HSE06 on r2SCAN geometries predicts that a Ga atom (bonded to 4 O at 1.80 to 1.89 Å) (the higher in coupling of 2 such) in Ga-Zn-O in the amorphous phase (Ga:Zn at. ratio 1:5) (quenched sample no. 3, free of defects) (remark: such values missed their lab check; a learned potential made the glass) has a gallium-71 quadrupolar coupling C_Q of 11.4 MHz.